crystal  space group  case  method  result
AgCuSn  I4/mmm  (001) slab, 6.3 Å film  r2SCAN  electronic density of states near the Fermi level (within about 0.2 eV) 0.225 states/eV per atom
face-centered cubic Pd  -  -  r2SCAN  electronic density of states near the Fermi level (within about 0.2 eV) 2.062 states/eV per atom; ⟨vF⟩ 2.884 10⁵ m/s
δ′-Ti₂N  -  (001) slab, 8.9 Å film  PBE  electronic density of states near the Fermi level (within about 0.2 eV) 0.590 states/eV per atom
L12 Pt₃Zn  -  -  PBEsol  electronic density of states near the Fermi level (within about 0.2 eV) 0.889 states/eV per atom; ⟨vF⟩ 4.105 10⁵ m/s
Nb2S3Te  Pmn21  sheet, 1 layer  PBEsol  electronic density of states near the Fermi level (within about 0.2 eV) 0.783 states/eV per atom
Hf₂CO  R3̄m  (101̄0) slab, 4.7 Å film  PBE  electronic density of states near the Fermi level (within about 0.2 eV) 0.481 states/eV per atom
CaSb₂  P2₁/m  (010) slab, 4.3 Å film  PBE  electronic density of states near the Fermi level (within about 0.2 eV) 0.922 states/eV per atom
MoRu  P6̄m2  (112̄0) slab, 6.8 Å film  r²SCAN+SOC  electronic density of states near the Fermi level (within about 0.2 eV) 1.124 states/eV per atom